First-principles data

- hydroxylated α-Al2O3(0001) (15.3 bridging OH nm⁻²), reaction O-H* + SiMe4 → O-SiMe3* + CH4 (first ligand exchange), 1.37 nm² surface cell: RPBE//r2SCAN+rVV10 (remark: not checked against measurements) pre-reaction adsorption energy (negative = energetically favorable) 0.22 eV, reaction energy from separated reactants to separated products 1.24 eV, reaction energy at the best site found, after byproduct desorption and relative to the separated reactants -0.14 eV, ΔE_rxn from separated reactants to products still adsorbed on the surface 1.37 eV, energy cost of releasing the product molecule from the surface into the gas phase -0.13 eV
- Ge(100)-(2×1), with one OH and one H on each dimer, and every OH on the same side of the row, reaction O-H* + ZrCp(NMe2)3 → O-Zr(C5H5)(NMe2)2* + HNMe2 (first ligand exchange), 1.28 nm² cell: RPBE//r2SCAN+rVV10 (remark: not checked against measurements) ΔE_ads before reaction (negative if bound) 0.41 eV, reaction energy from separated reactants to separated products -0.56 eV, E(separated products, best site found) − E(separated reactants) -0.75 eV, reaction energy to the adsorbed product state, referenced to the separated reactants, before desorption -0.05 eV, E_des (product) -0.51 eV